formula, symmetry, theory, remark, result, measured
W2Se3Te, P-6m2, rVV10, doubtful, hole conductivity effective mass (directional harmonic mean) 0.818 m_e, -
CuAu-ordered GaCuS2, P-4m2, OFR2, -, hole conductivity effective mass (directional harmonic mean) 0.359 m_e, "GaCuS2 (chalcopyrite, I-42d): hole mass = 0.69 m_e"
Ba3TaNbO8, R3m, r2SCAN+D3(BJ)-ATM, doubtful, hole conductivity effective mass (directional harmonic mean) 2.274 m_e, -
Zn3CdSe3Te, Cm, r2SCAN+SOC, -, hole conductivity effective mass (directional harmonic mean) 0.266 m_e, -
K6OTe2, Fm-3m, r2SCAN+D3(BJ)-ATM, doubtful, hole conductivity effective mass (directional harmonic mean) 0.790 m_e, -
Sn2AcKSe4, I4/mmm, mBJ, -, hole conductivity effective mass (directional harmonic mean) 0.102 m_e, -
Sn2Ge2STeSe2, Pm, LDA, -, hole conductivity effective mass (directional harmonic mean) 0.362 m_e; VRH shear modulus G 20.10 GPa; Hill Young's modulus EH 50.94 GPa; frequency of the highest optical mode at Γ in the computed cell 243.5 cm^-1; Poisson's ratio from the Hill-averaged bulk and shear moduli 0.267, -
Sb3GaSe4Te2, Cm, rVV10, -, hole conductivity effective mass (directional harmonic mean) 0.294 m_e, -